Computed values

The (11-20) surface of TiTaSi2 [R-3m] (3.6 Å film) was studied in rev-vdW-DF2, where its work function equals 4.6 eV.

A (001) thin film of PbSe (lead monoselenide) (t ≈ 9 Å, outermost Pb atoms replaced with Sr) was studied in revPBE, where its conduction band minimum below the vacuum level equals 2.7 eV.

Within DFT-LDA, the Si3Ge2Sn (11-20) surface [P3m1, No. 156] (slab thickness 4.0 Å, H-passivated) is found to have a conduction band minimum below the vacuum level of 3.1 eV.

Within revTPSS, Cs2Ge2ICl2Br3 [P1, No. 1] (remark: doubtful: it includes the strain energy of another functional's geometry) is found to have an enthalpy of formation of -1.2 eV atom⁻¹.

Sn substituting for Bi (site 6 of 8) in Bi8TeSe3 [P3m1] (1 in 32) was studied in DFT-LDA (remark: doubtful: it includes the strain energy of another functional's geometry), where its substitution energy equals 0.4 eV.

HfSTe [P3m1, No. 156] was studied in rev-vdW-DF2, where its V/N equals 26 A^3/atom.

Within HSE, Ni3SnPbS2 [R-3m] is found to have a calculated Eg of 0.0 eV.

Within GGA-PBE, the TaScC2 (11-20) surface [R-3m, No. 166] (6.4-Å-thick slab) is found to have an avg. NN distance rNN of 2.105 Å, a z_max − z_min of the slab's atomic positions of 4.736 Å and a shortest nearest-neighbor distance of 2.042 Å.

A neutral missing Sb atom in In3PAsSb [P3m1, No. 156] (cell size N_atoms = 24) was studied in GGA-PBEsol, where its average outward displacement of the defect's nearest neighbors equals -0.250 Å and its maximum atomic displacement in the host lattice equals 0.479 Å.

C-site N (next to 6 Nb) in TiNb2C3 [P-3m1, No. 164] (16.7% N-doped) was studied in GGA-PBEsol, where its electronic DOS in a window of about ±0.4 eV centered on the Fermi energy equals 0.372 states/eV per atom.

Within GGA-PBEsol, the (001) surface of Fe [Im-3m] (13.8 Å film) is found to have an electronic DOS in a window of about ±0.2 eV centered on the Fermi energy of 1.222 states/eV per atom, a spin polarisation in the vicinity of the Fermi level of 2.02 % and a maximum spin magnetic moment on a single atom of 2.936 μB.

Within WC, Zr on a lattice site in La (lanthanum metal) [I4/mmm, No. 139] (1 of 36 replaced) (remark: doubtful: it includes the strain energy of another functional's geometry) is found to have a substitution energy of 0.5 eV.